Calculations on a ferroelectric o-phase (Pca21) Hf0.5Zr0.5O2 (001) layer between two grounded Ti-terminated TiN (111) contacts (monodomain ordered-alloy film 8 cation layers thick, rock-salt TiN strained into registry with it, atomically sharp interfaces, cubic fluorite taken as zero polarization, O added to the top interface at 1/6 per outermost cation, P_down state (away from the top electrode)) with PBEsol on r2SCAN+rVV10 geometries (remark: not checked against measurements; the film became distorted at an interface; the reference film became distorted at an interface) yield a change in the top electron barrier on going from the stoichiometric to the off-stoichiometric interface of -0.05 eV.
Calculations on the reaction O-H* + SiMe3(OMe) → O-SiMe3* + MeOH (SiMe3(OMe) = methoxytrimethylsilane) on a-Al2O3 slab with 7.2 surface OH per nm² (10 Pa gas pressure, 1.11 nm² cell) with transition-state theory on r2SCAN+rVV10 (remark: this method missed its lab check on sticking probabilities; crowded by its periodic images; one patch of a glass that a learned potential made; the slab has a lower form) yield a common logarithm of the net per-site reaction rate in s⁻¹ at 150 °C, competition from other reactions ignored of -4.9, a common logarithm of the net per-site reaction rate in s⁻¹ at 250 °C, competition from other reactions ignored of -4.4, a common logarithm of the net per-site reaction rate in s⁻¹ at 350 °C, competition from other reactions ignored of -4.0 and a common logarithm of the net per-site reaction rate in s⁻¹ at 450 °C, competition from other reactions ignored of -3.7.
Calculations on the reaction Mo(NtBu)2(NMe2)2 → Mo(NtBu)(NMe2)2* + NtBu* (Mo(NtBu)2(NMe2)2 = bis(tert-butylimido)bis(dimethylamido)molybdenum) on Mo (110), bare (cell footprint 1.54 nm²) with r2SCAN+rVV10 yield a Mo–N separation at the saddle point for the bond that breaks of 3.67 Å, a TS imaginary frequency (lower bound) of 102 cm^-1 and a zero-point correction to the TS energy referenced to the separated reactants of -0.06 eV.
Calculations on the reaction Mo(C6H6)2 → C12H11Mo* + H* (by C-H scission) at a full inhibitor layer of bis(dimethylamino)dimethylsilane (bound by SiMe2(NMe2)2 → SiC4H12N* + C2H6N*; 1.3 per nm²) on W (110), bare (cell footprint 1.48 nm²) with r2SCAN+rVV10 (remark: not checked against measurements; a structure isn't fully relaxed; the inhibitors move aside, over an unknown barrier) yield a transition-state energy referenced to the reactants at infinite separation of 0.50 eV, a ΔETS, inhibited minus uninhibited surface, each at its best site of 4.34 eV and an energy of the adsorbed products relative to the separated reactants of -0.15 eV.
With HSE06, we obtain for a Si vacancy close to the interface of a Si0.75Ge0.25 epilayer pseudomorphically strained to Si(001) (at a depth of 0.7 Å in the Si0.75Ge0.25 from interface 1, with 1 Ge + 3 Si as nearest neighbors) (remark: one site in one model; one charge is only metastable; this method missed its lab check) a vertical CTL from q = +1 to q = 0 with respect to the Si0.75Ge0.25 VBM of 0.09 eV, a relaxation energy after the vertical transition from charge +1 to 0 of 0.23 eV and an offset ΔQ of the potential energy minima in the configuration coordinate diagram, +1/0 of 6.0 amu^½ Å.
With DD-PBE0, we obtain for an O vacancy in amorphous Ga-Zn oxide (Ga:Zn = 1:1) (162-atom sample no. 1) (remark: a learned potential made the glass; not checked against measurements) an Em (long-range, from the deepest site), q = +2 of 1.89 eV.
Calculations on CH2OH adsorbed on Ru(0001) precovered with 1.3 PhEt per nm² (1.59 nm² cell, PhEt: ethylbenzene) with r2SCAN+rVV10//rev-vdW-DF2 (remark: the same calculation in rev-vdW-DF2 missed its lab check on clean surfaces) yield a formation energy (gas-phase references: CH4, H2O, H2) of 0.81 eV.
Calculations on the point defect Re_Si in 4H-SiC [P6_3mc] (at a cubic (k) Si lattice site, total spin moment 1 μB in the +2 charge state and 2 μB in the +1 charge state) with HSE06 (remark: such barriers missed their lab check, and real ones can be far lower) yield a classical activation energy for hole capture at charge +1, from the CC diagram of 0.01 eV and a ΔEb for h⁺ capture (Marcus), initial charge state +1 of 0.01 eV.
With CCSD(T)//ωB97X-D3(BJ), we obtain for gaseous SiHF2I (name: difluoroiodosilane) (remark: not checked against measurements) an EA (adiabatic) of 0.41 eV and a first VDE of the corresponding monoanion of 2.36 eV.
Calculations on L12 Ru3Nb [Pm-3m] (orientation-averaged, single crystal, diffuse surface scattering (p = 0)) with r2SCAN with spin–orbit coupling + a Boltzmann size-effect model (remark: not checked against measurements; its bulk resistivity comes from a calculation that missed its lab check) yield an electrical resistivity at T = 295 K for a square cross-section interconnect line with 5 nm width of 23.7 micro-ohm cm, an electrical resistivity at T = 295 K for a square cross-section interconnect line with 10 nm width of 18.4 micro-ohm cm, an electrical resistivity at T = 295 K for a square cross-section interconnect line with 20 nm width of 15.8 micro-ohm cm and an electrical resistivity at T = 295 K for a square cross-section interconnect line with 50 nm width of 14.2 micro-ohm cm.
Calculations on the gas-phase ion-pair formation e⁻ + RhMeF → RhF⁻ + CH3⁺ + e⁻ with PBE0-D3(BJ)//ωB97X-D3(BJ) (remark: not checked against measurements; a ground state's spin is unsure) yield a 0 K thermochemical threshold energy of 10.92 eV.
With r2SCAN, we obtain for w-GaN with 6.25% Hf and 2.08% compensating vacancies on the cation sublattice (zero pressure, one Ga44Hf3N48 SQS) (remark: not checked against measurements) an a lattice parameter of 3.212 Å and a c-axis length of 5.200 Å.
Calculations on In on Si's site next to interstitial O in diamond cubic Si [Fd-3m] (charge 0, spin 1/2, about Cs symmetry, nucleus: Si with 1 O at 1.62 Å, 2 Si at 2.30 Å and 1 In at 2.65 Å, with the most spin) with r2SCAN on HSE06 geometries yield a Voronoi spin population of the atom of 0.260 electrons.
With ωB97M-V//r2SCAN+rVV10, we obtain for CO adsorbed on bare Si0.5Ge0.5(100), with buckled dimers (p(2×2)) (coverage 0.82 per nm², intact) (remark: the same calculation in r2SCAN+rVV10 missed its lab check; one random arrangement of the alloy) an E_ads (negative for stable adsorption) of -0.78 eV.
With transition-state theory on r2SCAN+rVV10 (no better than guessing on published processes), we obtain for the initial uptake of tricarbonyl(trimethylenemethane)ruthenium with no inhibitor on Si0.5Ge0.5(100)-(2×1), with one H on each dimer atom versus amorphous SiO2 with 4.1 OH per nm² (partial pressure of the precursor: 10 Pa) (remark: this method missed its lab check on sticking probabilities; first steps on ideal surfaces, not a film's selectivity; one patch of a glass that a learned potential made; the reference surface relaxed to a lower form; the slab has a lower form; this approach missed its lab check on selectivity; uptake on H-terminated SiGe is rough) a log10 of the uptake rate on H-terminated SiGe over that on SiO2 (150 °C) of -10.0.
With r2SCAN with a full core hole, we obtain for an O atom (neighbours Ga at 1.90 Å (which has 4 O), In at 2.11 Å (5 O), In at 2.25 Å (6 O), In at 2.33 Å (6 O)) in amorphous In-Ga oxide (In:Ga = 3:1) (defect-free, quenched sample 3, 1 eV broadening, energy scale calibrated to ZnO's measured peak) (remark: not checked against measurements; a learned potential made the glass) a σ_peak (O K-edge absorption, 1st of 2 peaks) of 1.41 Mb and an absolute height of the 2nd of 2 peaks in the oxygen K-edge absorption spectrum of 0.82 Mb.
Calculations on an O atom (bonded to 1 In and 2 Zn; 2.72 Å from the defect) at interstitial H (charge -1; as H on metal; nearest metals Zn at 1.7 Å, Zn at 1.7 Å, Ga at 2.8 Å, Zn at 3.0 Å and In at 3.1 Å) in amorphous oxide with a metal composition of In:Ga:Zn = 5:1:6 with LAK on r2SCAN geometries (remark: such values missed their lab check; a learned potential made the glass; usually not the lowest form at this charge) yield a ¹⁷O quadrupolar coupling constant C_Q of 3.36 MHz.
With ωB97M-V without VV10//ωB97X-D3(BJ), we obtain for gaseous GaMeBr (name: bromo(methyl)gallium) (remark: not checked against measurements) an orientationally averaged static electronic polarizability of 10.7 Å^3.
With transition-state theory on ωB97M(2)//PBE0-D3(BJ), we obtain for the gas-phase reaction GeH3(NEt2) → GeH3(NHEt) + C2H4 (remark: not checked against measurements) a log10 of the high-pressure-limit unimolecular rate constant k∞ in s⁻¹ at 200 °C of -16.7, a log10 of the high-pressure-limit unimolecular rate constant k∞ in s⁻¹ at 300 °C of -11.4 and a log10 of the high-pressure-limit unimolecular rate constant k∞ in s⁻¹ at 400 °C of -7.7.
With rev-vdW-DF2, we obtain for the reaction Rh(EtCp)* + O* → Rh(cyclo[C(CHCH3)CHCHCHCH])* + OH* on Rh(111) (remark: this method missed its lab check; the barrier may be too low, as DFT didn't follow the whole path) a transition-state energy relative to the separately adsorbed reactants of 1.04 eV.
With PBE0-D3(BJ)//ωB97X-D3(BJ), we obtain for the vapor-phase ligand metathesis of TaCl5 with AlH(CH3)2 giving TaHCl4 and Al(CH3)2Cl (remark: not checked against measurements) a heat of reaction ΔH at 298 K of -51.2 kJ mol⁻¹.
Calculations on the reaction Al(CH3CH(CH2)CH3)3* → Al(CH3CH(CH2)CH3)2* + CH3CH(CH2)CH3* on Al-terminated θ-CuAl2(001) precovered with 15.9 Al per nm² (1.83 nm² of surface per periodic cell) with harmonic transition-state theory on RPBE//rev-vdW-DF2 (remark: the surface itself rearranges; no saddle was found on the path; may be too fast, as any rise to the separated fragments isn't counted) yield a log10 of the reaction probability per gas-surface collision at 300 °C of -8.6.
Calculations on the gas-phase dissociation IrMe(CO)3 → IrMe(CO)2 + CO with r2SCAN-D4//ωB97X-D3(BJ) (remark: not checked against measurements) yield a dissociation energy at 0 K of 2.01 eV.
With ωB97M-V without VV10//ωB97X-D3(BJ), we obtain for gaseous Mo(CO)4(CNMe) (name: tetracarbonyl(methyl isocyanide)molybdenum) (remark: not checked against measurements) an orientationally averaged static electronic polarizability of 22.5 Å^3.